Computed values

formula	space group	case	method	remark	result
Pd	Fm-3m, #225	in shear on (111) along [-1-12], other stresses relaxed	r2SCAN meta-GGA	a lower, probably false magnetic state was set aside	Cauchy shear stress at 1.4% shear strain 0.42 GPa; Cauchy shear stress at 3.5% shear strain 1.12 GPa; Cauchy shear stress at 7% shear strain 2.29 GPa
MgAl2O4	Fd-3m	spinel structure, in shear on (111) along [1-10], other stresses relaxed	RPBE	-	Cauchy shear stress at 21% shear strain 10.5 GPa; Cauchy shear stress at 24.5% shear strain 11.3 GPa
As1 B1	F-43m, #216	in shear on (001) along [110], other stresses relaxed	RPBE	-	Cauchy shear stress at 21% shear strain 24.5 GPa; Cauchy shear stress at 24.5% shear strain 25.8 GPa; Cauchy shear stress at 25.5% shear strain 25.7 GPa; Cauchy shear stress at 26.2% shear strain 25.6 GPa; Cauchy shear stress at 27.1% shear strain 25.3 GPa; Cauchy shear stress at 28% shear strain 22.3 GPa
Re	P63/mmc	in shear on (10-10) along [-12-10], other stresses relaxed	r2SCAN meta-GGA	in r2SCAN the structure is unstable, or nearly so, even before it's strained	Cauchy shear stress at 1.4% shear strain 2.41 GPa; Cauchy shear stress at 3.5% shear strain 6.00 GPa; Cauchy shear stress at 7% shear strain 10.6 GPa; Cauchy shear stress at 10.5% shear strain 12.4 GPa; Cauchy shear stress at 12.2% shear strain 13.4 GPa; Cauchy shear stress at 14% shear strain 14.0 GPa
NbAl3	I4/mmm	D022 structure, in shear on (010) along [100], other stresses relaxed	RPBE	-	Cauchy shear stress at 21% shear strain 21.2 GPa; Cauchy shear stress at 24.5% shear strain 22.5 GPa; Cauchy shear stress at 25.8% shear strain 22.5 GPa; Cauchy shear stress at 28% shear strain 22.3 GPa; Cauchy shear stress at 31.5% shear strain 20.7 GPa
Si3 Ti5	P6_3/mcm, #193	Mn5Si3-type structure, in shear on (01-10) along [2-1-10], other stresses relaxed	DFT (PBEsol)	-	Cauchy shear stress at 30.2% shear strain 21.1 GPa; Cauchy shear stress at 30.6% shear strain 21.7 GPa
Cd1 Te1	F-43m, #216	in shear on (110) along [1-10], other stresses relaxed	r2SCAN meta-GGA	-	Cauchy shear stress at 42% shear strain 2.46 GPa; Cauchy shear stress at 45.5% shear strain 2.73 GPa
Au1 Sn1	P6_3/mmc, #194	NiAs-type structure, in shear on (0001) along [2-1-10], other stresses relaxed	r2SCAN meta-GGA	past the first instability in r2SCAN	Cauchy shear stress at 17.5% shear strain 3.61 GPa; Cauchy shear stress at 21% shear strain 3.87 GPa; Cauchy shear stress at 22.4% shear strain 3.90 GPa; Cauchy shear stress at 24.5% shear strain 3.84 GPa; Cauchy shear stress at 28% shear strain 3.19 GPa